Computed values

LaIrIn intermetallic in C2/m, No. 12 was studied in r2SCAN, where its reflectance at 450 nm equals 48 %, its reflectance at 550 nm equals 50 %, its reflectance at 633 nm equals 49 % and its reflectance at 650 nm equals 50 %.
La₂Ir₂Au intermetallic in Immm, No. 71 was studied in r2SCAN, where its reflectance at 450 nm equals 47 %, its reflectance at 550 nm equals 46 %, its reflectance at 633 nm equals 46 % and its reflectance at 650 nm equals 48 %.
NbNiCu intermetallic in Imm2, No. 44 was studied in r2SCAN, where its reflectance at 450 nm equals 58 %, its reflectance at 550 nm equals 53 %, its reflectance at 633 nm equals 54 % and its reflectance at 650 nm equals 55 %.
Within r2SCAN, ScHf₂CuAu₂Zn₃ in Amm2, No. 38 is found to have a reflectance at 450 nm of 52 %, a reflectance at 550 nm of 56 %, a reflectance at 633 nm of 60 % and a reflectance at 650 nm of 60 %.
Hf₄AlC₂Sb in P6̄m2, No. 187 was studied in r2SCAN, where its reflectance at 450 nm equals 43 %, its reflectance at 550 nm equals 52 %, its reflectance at 633 nm equals 56 % and its reflectance at 650 nm equals 56 %.
Within r2SCAN, the calcium zinc silicide Ca₆Zn₅Si in Cmmm, No. 65 is found to have a reflectance at 450 nm of 54 %, a reflectance at 550 nm of 55 %, a reflectance at 633 nm of 58 % and a reflectance at 650 nm of 60 %.
Within r2SCAN, CoPtCu intermetallic in P4/nmm, No. 129 is found to have a reflectance at 450 nm of 63 %, a reflectance at 550 nm of 68 %, a reflectance at 633 nm of 68 % and a reflectance at 650 nm of 69 %.
Within r2SCAN, NiIrCu₂ intermetallic in P4mm, No. 99 is found to have a reflectance at 450 nm of 63 %, a reflectance at 550 nm of 70 %, a reflectance at 633 nm of 72 % and a reflectance at 650 nm of 72 %.
Within r2SCAN, the lanthanum cobalt silicide LaCoSi₃ in I4mm, No. 107 is found to have a reflectance at 450 nm of 52 %, a reflectance at 550 nm of 54 %, a reflectance at 633 nm of 55 % and a reflectance at 650 nm of 56 %.
the thorium rhenium boride ThReB₄ in Cmmm, No. 65 was studied in r2SCAN, where its reflectance at 450 nm equals 42 %, its reflectance at 550 nm equals 41 %, its reflectance at 633 nm equals 44 % and its reflectance at 650 nm equals 44 %.
Within r2SCAN, HfTa₂Ir₉ intermetallic in P4/mmm, No. 123 is found to have a reflectance at 450 nm of 57 %, a reflectance at 550 nm of 53 %, a reflectance at 633 nm of 50 % and a reflectance at 650 nm of 49 %.
Within r2SCAN, Fe6CoGe in R-3m is found to have a reflectance at 450 nm of 48 %, a reflectance at 550 nm of 56 %, a reflectance at 633 nm of 56 % and a reflectance at 650 nm of 57 %.
FeCoNi2 in Cmmm was studied in r2SCAN, where its reflectance at 450 nm equals 61 %, its reflectance at 550 nm equals 62 %, its reflectance at 633 nm equals 65 % and its reflectance at 650 nm equals 65 %.
Within r2SCAN, Hf₂Zn intermetallic in I4/mcm, No. 140 is found to have a reflectance at 450 nm of 57 %, a reflectance at 550 nm of 57 %, a reflectance at 633 nm of 56 % and a reflectance at 650 nm of 57 %.
CaIn₃Bi₂ intermetallic in C2/c, No. 15 was studied in r2SCAN+rVV10, where its reflectance at 450 nm equals 72 %, its reflectance at 550 nm equals 74 %, its reflectance at 633 nm equals 75 % and its reflectance at 650 nm equals 75 %.
MgPd₂Al₂ intermetallic in P4/mbm, No. 127 was studied in r2SCAN, where its reflectance at 450 nm equals 59 %, its reflectance at 550 nm equals 60 %, its reflectance at 633 nm equals 56 % and its reflectance at 650 nm equals 56 %.
the lanthanum magnesium rhodium boride La₂MgRh₅B₂ in P4/mbm, No. 127 was studied in r2SCAN, where its reflectance at 450 nm equals 44 %, its reflectance at 550 nm equals 44 %, its reflectance at 633 nm equals 46 % and its reflectance at 650 nm equals 47 %.
Within r2SCAN, LaMgNi₂Zn₂ intermetallic in P3̄m1, No. 164 is found to have a reflectance at 450 nm of 54 %, a reflectance at 550 nm of 62 %, a reflectance at 633 nm of 65 % and a reflectance at 650 nm of 65 %.
Within r2SCAN, the cobalt nickel palladium nitride Co₂NiPdN in P4/mmm, No. 123 is found to have a reflectance at 450 nm of 44 %, a reflectance at 550 nm of 51 %, a reflectance at 633 nm of 54 % and a reflectance at 650 nm of 53 %.
Within r2SCAN+rVV10, Ca₄Bi₃ intermetallic in I4̄3d, No. 220 is found to have a reflectance at 450 nm of 42 %, a reflectance at 550 nm of 37 %, a reflectance at 633 nm of 29 % and a reflectance at 650 nm of 27 %.
SrY3Al8 in R3m was studied in r2SCAN, where its reflectance at 450 nm equals 56 %, its reflectance at 550 nm equals 63 %, its reflectance at 633 nm equals 59 % and its reflectance at 650 nm equals 59 %.
Within r2SCAN, Ca₃Cd₂Ga intermetallic in P3̄m1, No. 164 is found to have a reflectance at 450 nm of 59 %, a reflectance at 550 nm of 50 %, a reflectance at 633 nm of 59 % and a reflectance at 650 nm of 59 %.
Within r2SCAN, In2Ga3 in R-3m is found to have a reflectance at 450 nm of 86 %, a reflectance at 550 nm of 82 %, a reflectance at 633 nm of 83 % and a reflectance at 650 nm of 83 %.
Within r2SCAN, Ti₂IrPtCu₂In₂ in P4̄m2, No. 115 is found to have a reflectance at 450 nm of 42 %, a reflectance at 550 nm of 49 %, a reflectance at 633 nm of 55 % and a reflectance at 650 nm of 56 %.
Within r2SCAN, Ni2MnGe in Cmcm is found to have a reflectance at 450 nm of 47 %, a reflectance at 550 nm of 50 %, a reflectance at 633 nm of 51 % and a reflectance at 650 nm of 51 %.
the lanthanum oxide La₂O in P4/mmm, No. 123 was studied in r2SCAN, where its reflectance at 450 nm equals 64 %, its reflectance at 550 nm equals 71 %, its reflectance at 633 nm equals 72 % and its reflectance at 650 nm equals 73 %.
the iron nickel ruthenium germanide FeNiRuGe in F4̄3m, No. 216 was studied in r2SCAN, where its reflectance at 450 nm equals 53 %, its reflectance at 550 nm equals 58 %, its reflectance at 633 nm equals 49 % and its reflectance at 650 nm equals 49 %.
Within r2SCAN, the lanthanum palladium silicide La₄Pd₁₂Si in Im3̄m, No. 229 is found to have a reflectance at 450 nm of 48 %, a reflectance at 550 nm of 47 %, a reflectance at 633 nm of 43 % and a reflectance at 650 nm of 43 %.
Within r2SCAN, CuGaAl intermetallic in F4̄3m, No. 216 is found to have a reflectance at 450 nm of 68 %, a reflectance at 550 nm of 41 %, a reflectance at 633 nm of 41 % and a reflectance at 650 nm of 44 %.
Within r2SCAN, Th₂B₂C₃ in Pnnm, No. 58 is found to have a reflectance at 450 nm of 35 %, a reflectance at 550 nm of 43 %, a reflectance at 633 nm of 39 % and a reflectance at 650 nm of 38 %.
Hf₇Bi intermetallic in I4/mmm, No. 139 was studied in r2SCAN, where its reflectance at 450 nm equals 49 %, its reflectance at 550 nm equals 50 %, its reflectance at 633 nm equals 52 % and its reflectance at 650 nm equals 53 %.
CaCuIn₄ intermetallic in Cmcm, No. 63 was studied in r2SCAN, where its reflectance at 450 nm equals 71 %, its reflectance at 550 nm equals 72 %, its reflectance at 633 nm equals 74 % and its reflectance at 650 nm equals 74 %.